Calculated properties

When Ni migration by the vacancy mechanism in Ru2Al3 (I4/mmm) (on Ru's site, paired with a vacancy of Ru) is calculated with r2SCAN meta-GGA, the Bader charge on Ni in the most stable configuration is -1.74 e, the magnetic moment of Ni in the lowest-energy state is 0 μB, the relaxation volume in the lowest-energy state is -4.0 Å^3, the d_min(Ni-Al) in the lowest-energy configuration is 2.49 angstrom and the d_min(Ni-Ru) in the lowest-energy configuration is 2.92 angstrom. When interstitial Ni diffusion in Ta (P42/mnm) is calculated with r2SCAN meta-GGA, the q_Bader(Ni) at the transition state is -1.33 e, the Ni magnetic moment at the saddle point is 0 μB, the relaxation volume at the saddle point is 15.2 Å^3 and the minimum Ni-Ta distance at the transition state is 2.21 angstrom. When a single interstitial Ni atom in a-TiO2 (charge state q = +2, lowest-energy site per supercell, averaged over supercells) is calculated with r2SCAN meta-GGA (remark: a learned potential made the glass), the atoms-in-molecules (AIM) charge on Ni is 1.33 e and the total spin moment M_tot is 2 μB.